{"compound": "Al1 H6 Li1 Mg1", "space_group": "P321", "system": "species: H2, floor: H2 0.35", "method": "r²SCANh", "average E_des (full H2 desorption) [eV per molecule]": 0.65, "total mass fraction releasable as H2 [%]": 9.41}
{"compound": "Ti5Ge4", "space_group": "Pnma", "method": "PBEsol+DMFT at 600 K with a fixed double counting, paramagnetic", "DMFT gap in the paramagnetic phase [eV]": 0.0, "effective mass enhancement from dynamical mean-field theory": 1.21, "Sommerfeld coefficient γ per formula unit from DMFT [mJ/(mol K²)]": 14.3, "instantaneous on-site magnetic moment m_inst (DMFT) [μB]": 1.65, "DMFT local moment m_loc on long timescales [μB]": 0.15}